Calculated properties

[HSEsol] Li2PbF6 (P321): cell volume per atom = 11.7 Å³/atom
[r2SCAN+U] Ca4FeO5 (C2/m): cell volume per atom = 13.0 Å³/atom
[r2SCAN+U] O5 Sc2 W1 (C2/c): cell volume per atom = 12.1 Å³/atom
[r2SCAN+rVV10] chromous bromide (CrBr2) (P2_1/c): cell volume per atom = 26.1 Å³/atom